Simulation summary

Formula, Symmetry, Case, Method, Remark, Result
Ga1 La4 Sn3, No. 25, "Si-on-Ga substitution (SiGa), 1/4 substitution", PET-MAD-S 1.6 (machine-learned potential), -, substitution energy 0.05 eV
Bi1 Hf1 Zr1 (110), No. 107, film thickness 10.6 Å, r2SCAN+SOC, -, work function 3.77 eV
Co8 Mn3 Si5, No. 221, "neutral vacant Co site (VCo), relative to the pure elements, supercell of 32 atoms", DFT-PBEsol, -, formation energy 0.92 eV
Rb2CdF2Cl2, I4/mmm, "(100) surface, 9.1 Å film", DFT-HSE06, -, theoretical smallest direct gap 5.274 eV
CsVI3, P63/mmc, "(10-10) surface, 20.7 Å film", mBEEF, not the ground state, electron affinity 2.37 eV
Cu1 Ge1 Zr1 (001), No. 62, film thickness 7.3 Å, DFT-PBEsol, -, surface energy 2.26 J/m2
Ge2 Sb4 Se3 Te5, No. 8, "Bi-on-Te substitution (BiTe) (site 5 of 5), 1/15 substitution", DFT-HSE06, doubtful: it includes the strain energy of another functional's geometry, substitution energy 0.51 eV
Al1 Fe2 Ge1, No. 225, "Co-on-Fe substitution (CoFe), 1/16 substitution", DFT-PBEsol, -, density of states within about 0.4 eV of the Fermi level 0.825 states/eV per atom; largest spin moment on one atom 0.000 μB
Sn4P5N3, R3, -, r2SCAN+rVV10, -, density of states within about 0.4 eV of the Fermi level 0.186 states/eV per atom
NiCu2Sn4, C2/m, "(001) surface, 15.4 Å film", HSE12, -, density of states within about 0.2 eV of the Fermi level 0.289 states/eV per atom
C2 Ge5 Si9, No. 25, "Ga-on-Ge substitution (GaGe) (next to 1 C), 1/20 substitution", DFT-HSE06, -, substitution energy 0.40 eV
β-Li₃TaO₄, -, -, BEEF-vdW, doubtful: it includes the strain energy of another functional's geometry, formation energy -2.57 eV/atom
PdSiS2Se, C2/m, -, r2SCAN+rVV10, -, lattice constant a 14.19 Å; lattice constant b 3.437 Å; lattice constant c 9.353 Å
P1 Pt6 Y2, No. 12, -, DFT-HSE06, -, bulk modulus 179 GPa
Ru4 Sn4 Sr3, No. 217, "Pb-on-Sn substitution (PbSn), 12.5% Pb substitution", MS-PBEl, -, density of states within about 0.4 eV of the Fermi level 0.677 states/eV per atom
Mg5 Zn1 (112̄0), No. 187, film thickness 6.3 Å, DFT-r2SCAN, -, density of states within about 0.2 eV of the Fermi level 0.449 states/eV per atom